Calculated properties

yttrium rhenium silicide (YRe4Si2) (space group P4_2/mnm), (001)-oriented surface, 6.2 Å thick film by SG4 (remark: doubtful: it includes the strain energy of another functional's geometry) → surface energy γ 3.2 J/m^2
Mn2Rh3Ge (space group P-3m1), (11-20) surface, 8.5 Å film by BEEF-vdW (remark: doubtful: it includes the strain energy of another functional's geometry) → surface energy γ 1.7 J/m^2
rubidium potassium bismuth oxide (RbKBi2O4) (space group C2), (100)-oriented surface, 9.8 Å thick film by SevenNet-0 (machine-learned potential) → surface energy γ 0.4 J/m^2
Pd13Si2 (space group P-1), (010) surface, 12.0 Å film by PBEsol → surface energy γ 1.8 J/m^2
(11-20)-oriented BeCdSSe surface (space group P3m1), 9.5 Å thick film by r2SCAN+rVV10 (remark: doubtful: it includes the strain energy of another functional's geometry) → surface energy γ 0.1 J/m^2
titanium chromium aluminum carbide (Ti4CrAlC2) (space group P-6m2), (11-20)-oriented surface, 6.0 Å thick film by PBEsol (remark: doubtful) → surface energy γ 2.4 J/m^2
(100)-oriented intermetallic Mg7InSn2 surface (space group I4/mmm), 9.6 Å thick film by PET-OMat-S (machine-learned potential) → surface energy γ 0.5 J/m^2
cesium gallium hydride (CsGaH4) (space group Pnma), (100)-oriented surface, 14.8 Å thick film by PBEsol+SOC (remark: doubtful: it includes the strain energy of another functional's geometry) → surface energy γ 0.1 J/m^2
MgNb2Ir3 (space group P4/mmm), (110) surface, 6.2 Å film by r2SCAN → surface energy γ 2.3 J/m^2
LaPdSb2 (space group P4/nmm), (100) surface, 6.7 Å film by HSE06 (remark: doubtful: it includes the strain energy of another functional's geometry) → surface energy γ 0.9 J/m^2
neptunium sulfide (NpS2) (space group P4/nmm), (001)-oriented surface, 14.9 Å thick film by r2SCAN → surface energy γ 0.5 J/m^2
(100)-oriented Sr2NiO3Cl surface (space group P4/nmm), 3.8 Å thick film by MACE-MPA-0 (machine-learned potential) → surface energy γ 0.7 J/m^2
gold gallium selenide (AuGaSe2) (space group I-42m), (101)-oriented surface, 15.4 Å thick film by r2SCAN-L (remark: doubtful: it includes the strain energy of another functional's geometry) → surface energy γ 0.2 J/m^2
YHg3 (space group P63/mmc), (0001) surface, 9.7 Å film by TM (remark: doubtful: it includes the strain energy of another functional's geometry) → surface energy γ 1.0 J/m^2
NaLiO2 (space group P63/mmc), (11-20) surface, 8.2 Å film by HSE06 → surface energy γ 0.7 J/m^2
(100)-oriented Al2PAs surface (space group Pca2_1), 13.6 Å thick film by PBEsol → surface energy γ 0.7 J/m^2